* rock salt strontium oxide (Fm3̄m, no. 225), temperature: 300: PET-MAD, anharmonic (SCPH) (on a structure that the potential relaxed and DFT didn't) static frequency of the softest supercell mode at 300 K from SCPH with an MLIP 66 cm^-1, static ω of the softest cell-doubling phonon (T = 300 K, SCPH, ML potential) 102 cm^-1, lowest static optical phonon frequency at Γ, if that mode is polar (SCPH, ML potential, 300 K) 209 cm^-1, anharmonicity metric σA (MLFF-based SCPH, T = 300 K) 0.22, F_vib(300 K, SCPH, MLIP) 0.6 meV/atom, temperature above which the structure is dynamically stable by SCPH with a machine-learning interatomic potential 0.0 K
* CsMgAlF₆ (Imma, no. 74), temperature: 300: PET-MAD, anharmonic (SCPH), on a structure that the potential relaxed and DFT didn't static frequency of the softest supercell mode at 300 K from SCPH with an MLIP 35 cm^-1, static ω of the softest cell-doubling phonon (T = 300 K, SCPH, ML potential) 35 cm^-1, lowest static optical phonon frequency at Γ, if that mode is polar (SCPH, ML potential, 300 K) 61 cm^-1, anharmonicity metric σA (MLFF-based SCPH, T = 300 K) 0.24, F_vib(300 K, SCPH, MLIP) 21.4 meV/atom, temperature above which the structure is dynamically stable by SCPH with a machine-learning interatomic potential 0.0 K